Compound; Space group; Case; Functional; Remark; Result
GaAlO3; Cm; +1.5% biaxial strain in the (001) plane, other dimensions held; SevenNet-l3i5 (machine-learned potential); -; "E_strain 5.612 meV per atom; average in-plane normal stress (+ tensile, − compressive) 5.671 GPa"
CdHg2ZnTe4; Pmm2; [001] axis strained by +2.4%, remaining dimensions unchanged; PBE; -; "E_strain 2.750 meV per atom; uniaxial normal stress (compression negative) 1.124 GPa"
LiSbTe2; P-3m1; -1% [0001] uniaxial strain; r2SCAN; -; "E_strain 0.416 meV per atom; uniaxial normal stress (compression negative) -0.441 GPa"
cubic barium titanium oxide; -; +1.5% biaxial strain parallel to (001), zero out-of-plane strain; rigid-ion Morse (force field); -; "E_strain 6.114 meV per atom; average in-plane normal stress (+ tensile, − compressive) 4.890 GPa"
WMo3Se2Te6; Pm; biaxially strained by +0.5% in the (001) plane; rev-vdW-DF2; -; "E_strain 0.545 meV per atom; average in-plane normal stress (+ tensile, − compressive) 0.799 GPa"
hexagonal cadmium(II) selenide; -; +2% [0001] uniaxial strain; Stillinger-Weber (force field); -; "E_strain 3.004 meV per atom; uniaxial normal stress (compression negative) 1.742 GPa"
LaPd3Se4; Pm-3n; biaxially strained by -1.5% in the (110) plane; PBE; -; "E_strain 3.525 meV per atom; average in-plane normal stress (+ tensile, − compressive) -1.542 GPa"
Rb5CuSe3; P-62m; biaxially strained by +2% in the (11-20) plane; PET-OMat-S (machine-learned potential); -; "E_strain 1.402 meV per atom; average in-plane normal stress (+ tensile, − compressive) 0.280 GPa"
TaCo2; Fd-3m; biaxially strained by -0.5% in the (111) plane; EAM (force field); -; "E_strain 0.648 meV per atom; average in-plane normal stress (+ tensile, − compressive) -1.633 GPa"
ordered Ta0.5Nb0.5As; Imm2; biaxially strained by +0.5% in the (001) plane; PET-OMat-S (machine-learned potential); -; "E_strain 0.849 meV per atom; average in-plane normal stress (+ tensile, − compressive) 1.525 GPa"
sinoite (disilicon dinitride oxide); -; +3% biaxial strain parallel to (001), zero out-of-plane strain; PBEsol; doubtful; E_strain 24.82 meV per atom
ordered Ge0.125Si0.875; I-42m; biaxially strained by -1.5% in the (001) plane; SevenNet-0 (machine-learned potential); -; "E_strain 4.304 meV per atom; average in-plane normal stress (+ tensile, − compressive) -2.202 GPa"
CsCl-type LuAu; -; biaxially strained by +1% in the (001) plane; r2SCAN; doubtful; E_strain 0.174 meV per atom
cubic aluminium arsenide; -; -3% biaxial strain parallel to (001), zero out-of-plane strain; PBE+D3; -; "E_strain 22.06 meV per atom; average in-plane normal stress (+ tensile, − compressive) -5.323 GPa"
Cd6SeSTe4; P3; +2.4% [1-100] uniaxial strain; PET-OMAD-S (machine-learned potential); -; "E_strain 2.142 meV per atom; uniaxial normal stress (compression negative) 0.895 GPa"
ordered Mg0.5Zn0.5O; P-4m2; biaxially strained by +2% in the (001) plane; PBE+D4; -; "E_strain 2.383 meV per atom; average in-plane normal stress (+ tensile, − compressive) 1.502 GPa"